Computed values

Q: What does r²SCAN give for Sc6Co5Cu3Sn6 (P3m1)?
A: The volume per atom is 17.8 Å3/atom.

Task: estimate the HSE06 result for RuW2Te4 (#2).
Answer: calculated E_gap 0.41 eV

Q: What does r²SCAN give for Ba2TaO4 (#62)?
A: The formation enthalpy is -2.93 eV/atom.

Task: estimate the r2SCAN+rVV10 result for the (001) surface of NdOF (Pnma).
Answer: surface energy γ 1.25 J/m^2